Calculated properties

GaSb(110) grown on RbTmO₂(10-14) | r2SCAN+rVV10 | W_sep: 0.493 J m-2 | shortest interatomic distance across the interface: 1.88 angstrom | interface dipole: 2.31 eV
W(110) on ZnO(10−10) (wurtzite structure) | r2SCAN+rVV10 (remark: this method failed a lab check: a work of adhesion's change between two substrates) | W_sep: 2.36 J m-2 | Wad (capped at 2γ_metal): 2.36 J m-2 | Young's contact angle: 113 degrees